According to PET-OMat-S (machine-learned potential), LiRbCl2 (#129) (under uniaxial strain of +2.4% in the [001] direction) has a volume of 28 A^3/atom. According to LDA, Cd3STe2 (#186) has a volume of 30 A^3/atom. According to HSE06, RuNb2 (#69) has a volume of 16 A^3/atom. At the r2SCAN level, Sr3S2Se (#164) shows a volume of 29 A^3/atom.